Simulation summary

Compound  Symmetry  Functional  Remark  Alloy formation enthalpy from the P6/mmm parent compounds BaAg₂Ga₃ and BaHg₂Ga₃ [meV/atom]
Ga₃HgAgBa  P6₃/mmc  r2SCAN-L  doubtful: it includes the strain energy of another functional's geometry  2.748